Simulation summary

GGA-PBEsol gives YNiSi (space group I41md) a total magnetic moment per atom of 0.00 μ_B/atom.

r2SCAN+rVV10 gives Sc2Zr2OSe6 (space group P-1, #2) a total magnetic moment per atom of 0.00 μ_B/atom.

r²SCAN gives SrMg2Bi2 (space group P-3m1, #164) a total magnetic moment per atom of 0.00 μ_B/atom.

r2SCAN+rVV10 predicts that ordered HgTe0.5S0.5 (space group I-42d, #122) has a total magnetic moment per atom of 0.00 μ_B/atom.

GGA-PBEsol gives Sc2AlGe (space group Fm-3m) a total magnetic moment per atom of 0.00 μ_B/atom.

r2SCAN+D3 predicts that HfS3 (space group P21/m) has a total magnetic moment per atom of 0.00 μ_B/atom.

r²SCAN predicts that LiThCuP2 (space group P-3m1, #164) has a total magnetic moment per atom of 0.00 μ_B/atom.

r2SCAN+rVV10 predicts that ThNiAsPo2 (space group Cmcm, #63) has a total magnetic moment per atom of 0.00 μ_B/atom.

r²SCAN predicts that VW2AlC2 (space group P6_3/mmc, #194) has a total magnetic moment per atom of 0.00 μ_B/atom.

r²SCAN gives MnSiP (space group C2/m, #12) a total magnetic moment per atom of 0.00 μ_B/atom.

rev-vdW-DF2 gives NaCaAs (space group P4/nmm, #129) a total magnetic moment per atom of 0.00 μ_B/atom.

r2SCAN+rVV10 gives Li2NiC (space group P6/mmm, #191) a total magnetic moment per atom of 0.00 μ_B/atom.

r²SCAN predicts that LiMgF3 (space group Cmcm) has a total magnetic moment per atom of 0.00 μ_B/atom.

r²SCAN predicts that TlAcSe2 (space group I4_1/amd, #141) has a total magnetic moment per atom of 0.00 μ_B/atom.

r2SCAN+rVV10 predicts that rubidium auride (space group Cmcm, #63) has a total magnetic moment per atom of 0.00 μ_B/atom.

HSE gives Li3MgZn2N3 (space group Imm2) a total magnetic moment per atom of 0.00 μ_B/atom.

optB88-vdW predicts that RbNaSn2P2 (space group P-6m2) has a total magnetic moment per atom of 0.00 μ_B/atom.

r²SCAN predicts that KSrGeF7 (space group C2, #5) has a total magnetic moment per atom of 0.00 μ_B/atom.

GGA-PBE gives LiNiSi (space group P-3m1, #164) a total magnetic moment per atom of 0.00 μ_B/atom.

r²SCAN predicts that In2Al2AsP3 (space group Pc) has a total magnetic moment per atom of 0.00 μ_B/atom.

GGA-PBE predicts that Ti3IrN (space group I4/mcm) has a total magnetic moment per atom of 0.00 μ_B/atom.

optB86b-vdW predicts that GaSnBr3 (space group R-3, #148) has a total magnetic moment per atom of 0.00 μ_B/atom.

r²SCAN gives Mg2Hg (space group I4_1/amd, #141) a total magnetic moment per atom of 0.00 μ_B/atom.

r²SCAN predicts that Ba7Ga2(PO4)6 (space group R3, #146) has a total magnetic moment per atom of 0.00 μ_B/atom.